We ran PBEsol on scandium cobalt silicide (ScCoSi) [Pnma, orthorhombic] and found that its D(E) averaged from about 0.4 eV below to about 0.4 eV above E$_F$ is 0.538 states/eV per atom. When rock-salt ZrN [Fm-3m] is calculated with LDA, the D(E) averaged from about 0.4 eV below to about 0.4 eV above E$_F$ is 0.337 states/eV per atom.